Mg5In6 (P-1) by DFT (r2SCAN) -> first-neighbor distance r(Mg–In) 3.07 Å
Mo3 Nb2 Ta2 (R-3m) by DFT (r2SCAN) -> Mo–Mo nearest-neighbor distance 2.77 Å, first-neighbor distance r(Nb–Mo) 2.78 Å, first-neighbor distance r(Ta–Mo) 2.78 Å
Co1 Cs1 Np1 Se3 (Cmcm) by r2SCAN+rVV10 -> first-neighbor distance r(Co–Se) 2.40 Å, first-neighbor distance r(Np–Se) 2.82 Å, first-neighbor distance r(Cs–Se) 3.56 Å
In1 Mn1 Rh2 (P4/mmm) by DFT (r2SCAN) -> first-neighbor distance r(Rh–In) 2.71 Å, first-neighbor distance r(Rh–Mn) 2.71 Å
Cu1 Ga1 Ir1 Ti1 (F-43m) by DFT (r2SCAN) -> first-neighbor distance r(Ir–Ga) 2.63 Å, first-neighbor distance r(Ti–Cu) 2.63 Å, first-neighbor distance r(Ti–Ir) 2.63 Å
Al1 Mg1 N2 Ti4 (P-6m2) by DFT (r2SCAN) -> first-neighbor distance r(Ti–N) 2.06 Å, first-neighbor distance r(Ti–Al) 2.82 Å, Mg–Mg nearest-neighbor distance 3.01 Å
C4H8N6O2 (P2_1/c) by r2SCAN+rVV10 -> first-neighbor distance r(H–N) 1.01 Å, first-neighbor distance r(C–H) 1.11 Å, first-neighbor distance r(C–O) 1.25 Å, first-neighbor distance r(C–N) 1.31 Å
Ca1 In1 La1 (P3m1) by DFT (r2SCAN) -> first-neighbor distance r(Ca–In) 3.21 Å, first-neighbor distance r(La–In) 3.22 Å, first-neighbor distance r(Ca–La) 3.57 Å